Calculated properties

## N on Si's site with added H near the interface of nitrided SiO2 on Si(001), 7.6 Å from interface 1 on the Si side
DFT-r2SCAN results
remark: one site in one model; not checked against measurements
binding energy (positive if bound) relative to a free H atom (charge +1 before and after): 2.30 eV

## an O vacancy with added H near the interface of monoclinic HfO2(001) on amorphous SiO2, 0.7 Å into the monoclinic HfO2 from interface 1
DFT-HSE06 results
remark: one site in one model; not checked against measurements
binding energy (positive if bound) relative to a free H atom (charge +1 before and after): 3.68 eV

## Ga dangling bond with three N back-bonds plus an added H atom near the interface between Si3N4 and the polar faces of GaN, distance from interface 1 0.6 Å, within GaN, (0001) Ga-face in contact with Si3N4
DFT-HSE06 results
remark: one site in one model; a lower structure may be missing; a form with H as a separate proton is probably lower; not checked against measurements
binding energy (positive if bound) relative to a free H atom (charge 0 before and after): 3.48 eV
binding energy (positive if bound) relative to a free H atom (Fermi level at the VBM of GaN): 0.83 eV

## Mg on Ga's site with added H near the interface of Al2O3 on GaN(0001), distance from interface 1 0.6 Å, within GaN, (0001) Ga-face in contact with Al2O3
DFT-r2SCAN results
remark: one site in one model; not checked against measurements
binding energy (positive if bound) relative to a free H atom (Fermi level at the VBM of GaN): 4.04 eV
binding energy (positive if bound) relative to a free H atom (Fermi level at mid-gap of GaN): 2.86 eV
binding energy (positive if bound) relative to a free H atom (Fermi level at the CBM of GaN): 1.67 eV

## vacancy on an O site with H incorporated, near the interface of Al2O3 on In0.5Ga0.5As(001) with As termination, located 5.2 Å into the amorphous Al2O3 film from interface 1, the upper As-terminated (001) In0.5Ga0.5As surface
HISS results
remark: one site in one model; a lower structure may be missing; not checked against measurements
binding energy (positive if bound) relative to a free H atom (Fermi level at the VBM of In0.5Ga0.5As): 2.41 eV
binding energy (positive if bound) relative to a free H atom (Fermi level at mid-gap of In0.5Ga0.5As): 2.83 eV
binding energy (positive if bound) relative to a free H atom (Fermi level at the CBM of In0.5Ga0.5As): 3.25 eV

## Ga-site Sn with added H close to the a-HfO2/a-InGa3Zn2O8 interface, 1.2 angstroms inside the InGa3Zn2O8 (amorphous) from interface 1
DFT-r2SCAN results
remark: one site in one model; includes a wider rearrangement of the stack; not checked against measurements
binding energy (positive if bound) relative to a free H atom (charge +1 before and after): 0.59 eV
binding energy (positive if bound) relative to a free H atom (Fermi level at the VBM of amorphous InGa3Zn2O8): 4.93 eV
binding energy (positive if bound) relative to a free H atom (Fermi level at mid-gap of amorphous InGa3Zn2O8): 4.07 eV
binding energy (positive if bound) relative to a free H atom (Fermi level at the CBM of amorphous InGa3Zn2O8): 3.22 eV

## O on N's site with added H near the interface of pseudomorphic Al0.25Ga0.75N on GaN(0001), 4.2 Å into the GaN from interface 1, the Ga face, (0001), of GaN against Al0.25Ga0.75N
DFT-r2SCAN results
remark: one site in one model; not checked against measurements
binding energy (positive if bound) relative to a free H atom (charge +1 before and after): -0.55 eV

## O-site C with added H close to the a-Al2O3/a-InGaZn4O7 interface, 1.9 angstroms inside the InGaZn4O7 (amorphous) from interface 1
DFT-r2SCAN results
remark: one site in one model; includes a wider rearrangement of the stack; the passivant doesn't stay bonded at the defect; its depth differs with its charge; not checked against measurements
binding energy (positive if bound) relative to a free H atom (charge +2 before and after): 2.29 eV